crystal	space group	system	functional	remark	result
monoclinic HfO2	P21/c	N on O's site next to interstitial Li, charge +1, spin 1/2, on the O site with 3 Hf at a mean 2.08 Å, about C1 symmetry, nucleus: O with 3 Hf at 2.05 to 2.14 Å, 2.81 Å from the atom with the most spin	DD-PBE0 on HSE06 geometries	this charge is never the stable one	isotropic ¹⁷O hyperfine coupling a -8.50 MHz; axial ¹⁷O hyperfine coupling b (A∥ = a + 2b) -5.51 MHz; quadrupole coupling eQVzz/h of ¹⁷O 0.70 MHz; net spin on the atom (in its Voronoi cell) 0.033 electrons
α-In2Se3-type monolayer Al2Se2Te (Se-Al-Se-Al-Te, bottom to top)	-	the polar form is the one with its fourfold metal below, in a form with sixfold metals and the middle anion off-centre, on its own relaxed lattice	DFT (LDA)	not checked against measurements; the gap closes away from the polar form, so it's sensitive to the k-mesh	energy relative to the polar form 88.71 meV per 5-atom cell